DFT results

GGA-PBEsol gives Mo3S3Br (space group R-3) (r2SCAN structure) a mean Fermi velocity vF of 1.65 ×10⁵ m/s.

rev-vdW-DF2 with spin-orbit coupling gives MoSe₂ (4 ML, layer sequence AbA BcB CbC BcB) (stacking order: bottom → top, anions: uppercase) (remark: not checked against measurements) a ⟨φ⟩_2 − ⟨φ⟩_1 (layer averages of the electrostatic potential at the atoms, numbered from the lowest layer) of -43.0 mV, a ⟨φ⟩_3 − ⟨φ⟩_2 (layer averages of the electrostatic potential at the atoms, numbered from the lowest layer) of -1.9 mV and a ⟨φ⟩_4 − ⟨φ⟩_3 (layer averages of the electrostatic potential at the atoms, numbered from the lowest layer) of -9.5 mV.

rev-vdW-DF2//r²SCAN+rVV10 predicts that an inhibitor layer of butyl(dimethylamino)dimethylsilane (bound by SiMe2(nBu)(NMe2) + H* → SiC6H15* + C2H7N) on a-HfO₂ with an OH site density of 6.7 sites/nm² (1.19 nm² of surface per supercell) (remark: r2SCAN+rVV10 missed its lab check on layers' densities and losses; one patch of a glass that a learned potential made) has a saturation uptake per unit area, until sites run out or further molecules gain over 0.7 eV less than the first of 2.5 molecules per nm².

r²SCAN predicts that the self-trapped-hole peroxide state (q = +2) in amorphous InGaZnO₄ quenched at 3 K/ps (on atoms within a few Å of an O site at the top of the valence band, originally bonded to Ga at 1.86 Å, Zn at 1.88 Å, In at 2.10 Å, Zn at 2.15 Å, Fermi level at the conduction band minimum, against the perfect film) (remark: a learned potential made the glass; not checked against measurements, and a related check on crystals missed; one site in one model) has an E_f (q = +2) of 2.60 eV.

binary-encounter-Bethe (BEB) theory on Hartree-Fock orbitals with an ωB97M-V threshold predicts that gaseous B(NHMe)3 (name: tris(methylamino)borane) (remark: not checked against measurements) has a kiz (Maxwellian, Te = 2 eV) of 7.1e-16 m³/s, a kiz (Maxwellian, Te = 3 eV) of 4.4e-15 m³/s, a kiz (Maxwellian, Te = 5 eV) of 2.5e-14 m³/s and a kiz (Maxwellian, Te = 10 eV) of 1.2e-13 m³/s.

r²SCAN predicts that the point defect V_Ga in monoclinic Ga₂O₃ (4-fold O-coordinated Ga site, mean distance 1.84 Å, total magnetic moment 2 μB for q = +1 and 1 μB for q = 0) (remark: the same atoms are lower as another defect; one charge is never the lowest (negative U); the spin is unsure; from an extrapolated curve; such barriers missed their lab check, and real ones can be far lower) has an Eb,n (classical, CC diagram, q = +1 before capture) of 0.70 eV and an electron capture barrier from Marcus theory (initial charge state +1) of 0.35 eV.

harmonic transition-state theory on rev-vdW-DF2 predicts that the reaction Ru(Me-amd)2* → Ru(Me-amd)* + Me-amd* on Ru(10-15) (Me-amd: N,N'-dimethylacetamidinate) (remark: this method missed its lab check on barriers; the barrier may be too low, as DFT didn't follow the whole path; the barrier may be far too high, as the path may not begin at the reactant's lowest pose) has a log10 k_fwd (s⁻¹) at 200 °C of 9.8, a log10 k_fwd (s⁻¹) at 300 °C of 10.4 and a log10 k_fwd (s⁻¹) at 400 °C of 10.8.

ωB97M-V//ωB97X-D3(BJ) predicts that the gas-phase dissociation WF5(NEtMe) → WF4(NEtMe) + F (remark: not checked against measurements) has a 0 K bond dissociation energy of 4.36 eV.

r²SCAN+rVV10 predicts that the etch step *Al + *NH2 + HF(g) → *Al-F + NH3(g) (HF turning NH2 into NH3) on AlN(0001) with 0.75 ML NH₂ and 0.25 ML NH₃ on the top-layer Al sites (simulation box with 1.00 nm² in-plane area) (remark: not checked against measurements; a higher saddle may lie on the way; the polar slab has an unscreened field; the saddle covers only a later part of the step) has a ΔE‡ relative to the initial state of the path of 1.61 eV and a relative TS energy (separated reactants = 0) of 0.71 eV.

transition-state theory on optB88-vdW//r²SCAN+rVV10 predicts that the reaction RuO4 → RuO4* (in which the surface's Si-N bond parts) at a full inhibitor layer of acetic acid (bound by AcOH + NH2* → C2H3O2* + NH3; 4.3 per nm²) on amorphous Si₃N₄, surface groups: 4.3 NH₂/nm² + 4.3 NH/nm² (1.16 nm² slab cell, gas phase at 10 Pa) (remark: not checked against measurements; from a constrained structure, not a true saddle; its edge-sharing tetrahedra may be unusually reactive; its electronic state is in doubt; one patch of a glass that a learned potential made; the final products' energy is unknown; the slab has a lower form; with estimated vibrations) has a log10(r_net / s⁻¹) per site at 150 °C, competing reactions neglected of -43.1, a log10(r_net / s⁻¹) per site at 250 °C, competing reactions neglected of -34.7 and a log10(r_net / s⁻¹) per site at 350 °C, competing reactions neglected of -29.0.

r²SCAN predicts that Th segregated at the Σ9 (114)[1-10] symmetric tilt grain boundary in fcc Ir (one solute per 1.25 nm² of boundary area) (remark: not checked against measurements; the parted cell's thin grains changed as it relaxed) has a ΔE_seg,FS from substitutional bulk Ir, minimum-energy site on either fracture surface, negative if bound of -5.26 eV.

HISS gives an O_3≡Si• defect near the SiO₂/Si(110) interface (model 2) (in the amorphous SiO₂, 3.5 Å away from interface 1) (remark: one site in one model; one charge is only metastable; the same calculation in HSE06 missed its lab check) an ε(0/-1) − E_VBM, Si of 2.38 eV.